DFT results

| Formula | Symmetry | System | Method | Remark | ²⁷Al isotropic hyperfine coupling constant [MHz] | ²⁷Al anisotropic hyperfine constant b (A∥ = a + 2b) [MHz] |
|---|---|---|---|---|---|---|
| alpha-Al2O3 | R-3c | C on O's site next to Y on Al's site, charge 0, spin 1, about C1 symmetry, nucleus: Al with 5 O at 1.85 to 2.03 Å and 1 C at 1.93 Å, 1.93 Å from the atom with the most spin | hybrid DFT (HSE06) | the isotropic part lacks core polarization | -25.3 | 1.51 |
| AlN | - | (O_N–O_N) defect complex, charge +1, spin 1/2, about Cs symmetry, nucleus: Al with 4 N at 1.88 to 1.90 Å, 3.12 Å from the atom with the most spin | r2SCAN on HSE06 geometries | this charge is never the stable one; the isotropic part lacks core polarization | 27.4 | 1.57 |